{"compound": "ordered OsTe1.5Se0.5", "space_group": "P21, no. 4", "system": "(102) facet", "method": "r²SCAN", "surface energy per unit area [J/m2]": 1.06}
{"compound": "ZrSi", "space_group": "Pnma, no. 62", "system": "(310) facet", "method": "r²SCAN", "surface energy per unit area [J/m2]": 1.71}
{"compound": "A15 Mo3Os", "space_group": "Pm-3n", "system": "(310) surface", "method": "r²SCAN", "surface energy per unit area [J/m2]": 3.18}
{"compound": "InAsO4", "space_group": "Cmcm, no. 63", "system": "(111) facet", "method": "r²SCAN", "surface energy per unit area [J/m2]": 0.89}
{"compound": "Mn3Rh4PdAgIn3", "space_group": "P21", "system": "(001) surface", "method": "r²SCAN", "surface energy per unit area [J/m2]": 1.04}
{"compound": "SiB5CP5", "space_group": "P3m1, no. 156", "system": "(11-20) facet", "method": "r2SCAN+rVV10", "surface energy per unit area [J/m2]": 2.33}
{"compound": "CaThSb2", "space_group": "R-3m, no. 166", "system": "(10-17) facet", "method": "r²SCAN", "surface energy per unit area [J/m2]": 0.70}
{"compound": "ordered Sc3In0.5Ga0.5", "space_group": "P-6m2, no. 187", "system": "(0001) facet", "method": "r²SCAN", "surface energy per unit area [J/m2]": 1.28}
{"compound": "YHf2Au7", "space_group": "P4/mmm", "system": "(112) surface", "method": "r²SCAN", "surface energy per unit area [J/m2]": 1.29}
{"compound": "K2PdTe2", "space_group": "Immm, no. 71", "system": "(011) facet", "method": "r2SCAN+rVV10", "surface energy per unit area [J/m2]": 0.30}
{"compound": "PbInGe4N7", "space_group": "P31c", "system": "(0001) surface", "method": "r²SCAN", "remark": "perhaps lowered by a distortion", "surface energy per unit area [J/m2]": 1.55}
{"compound": "SrLa2BeN3", "space_group": "P4/mmm", "system": "(110) surface", "method": "GGA-PBEsol", "surface energy per unit area [J/m2]": 0.58}
{"compound": "rock-salt CdS", "space_group": "Fm-3m, no. 225", "system": "(311) facet", "method": "r2SCAN+rVV10", "surface energy per unit area [J/m2]": 0.71}
{"compound": "LiGdHg16Be2Se20", "space_group": "P-4, no. 81", "system": "(100) facet", "method": "r2SCAN+rVV10", "surface energy per unit area [J/m2]": 0.40}
{"compound": "Li3Ag2AuGa4Al2O12", "space_group": "Cmcm", "system": "(001) surface", "method": "r²SCAN", "remark": "may be polar", "surface energy per unit area [J/m2]": 2.27}
{"compound": "MoRe2B", "space_group": "Cmcm", "system": "(011) surface", "method": "GGA-PBEsol", "surface energy per unit area [J/m2]": 3.65}
{"compound": "CsZnScTe3", "space_group": "Cmcm, no. 63", "system": "(010) facet", "method": "r²SCAN", "surface energy per unit area [J/m2]": 0.21}
{"compound": "CuAl3O6", "space_group": "Cm, no. 8", "system": "(010) facet", "method": "r2SCAN+U", "surface energy per unit area [J/m2]": 2.08}
{"compound": "SmTc2Si2", "space_group": "I4/mmm, no. 139", "system": "(105) facet", "method": "r²SCAN", "surface energy per unit area [J/m2]": 1.81}
{"compound": "Pt4ZnGa4Si3", "space_group": "R3m, no. 160", "system": "(10-17) facet", "method": "r²SCAN", "surface energy per unit area [J/m2]": 1.08}
{"compound": "Al2SnO4", "space_group": "Ama2, no. 40", "system": "(211) facet", "method": "r²SCAN", "surface energy per unit area [J/m2]": 1.19}
{"compound": "TiVO3", "space_group": "R3c, no. 161", "system": "(10-14) facet", "method": "r²SCAN", "remark": "may be polar", "surface energy per unit area [J/m2]": 1.71}
{"compound": "Y4HfN5", "space_group": "C2/m, no. 12", "system": "(101) facet", "method": "r²SCAN", "surface energy per unit area [J/m2]": 1.24}
{"compound": "Hf3Re2In", "space_group": "P4/mmm", "system": "(001) surface", "method": "r²SCAN", "surface energy per unit area [J/m2]": 1.45}